Computed values

Mg2CdAsP (P-4m2) (superlattice, 2/2 stacking) was studied in MACE-MPA-0 (machine-learned potential), where its elastic modulus C44 equals 26.49 GPa.

As2SSeI2 (Pmn2_1) was studied in optB88-vdW, where its hole effective mass (harmonic mean over directions) equals 0.646 m_0.

Within GGA-PBEsol, InGaAl2P4 (Pm) (2 + 2 superlattice) is found to have a calculated energy gap of 1.2 eV.

Within rev-vdW-DF2, HfSnS3Se (P3m1) (remark: doubtful: it includes the strain energy of another functional's geometry) is found to have a ΔE_f of -1.0 eV per atom.

Ga3PAs2 (I-4m2) was studied in HSE06@PBE, where its calculated energy gap equals 1.3 eV.

A two-dimensional crystal of tungsten diselenide (WSe2) (2L, parallel orientation, Se eclipsing Se) was studied in LDA, where its bilayer binding energy equals 0.080 J m⁻².

Within PET-OMat-S (machine-learned potential), ErThAu2 (Pmma) (1 + 1 superlattice) is found to have an arithmetic mean of the Voigt and Reuss shear moduli of 16.87 GPa, a VRH-averaged elastic modulus E of 47.61 GPa, a Poisson's ratio from the Hill-averaged bulk and shear moduli of 0.411, an aggregate compressional wave velocity V_P of 2.917 km/s, a v_t (polycrystal) of 1.134 km/s and a θ_D from elastic constants of 130.7 K.

Within PET-OMAD-S (machine-learned potential), Ga2SbAs (Pmn21) (2 + 2 superlattice) is found to have a volume per atom of 25 Å³ per atom.

Within PBE+D3(BJ), a two-dimensional crystal of Bi2Se2Te (2L, parallel orientation, Se eclipsing Se) is found to have a calculated energy gap of 0.9 eV.

RuIrCo (P3m1) was studied in GGA-PBEsol (remark: doubtful), where its magnetic moment per atom equals 0.4 μB/atom.

Within GW (G0W0 from PBE), 3R-MoS2 (R3m) is found to have a calculated energy gap of 1.1 eV.

Within r²SCAN, Ag2TaNbO6 (R-3) (superlattice, 1/1 stacking) is found to have a calculated energy gap of 1.8 eV.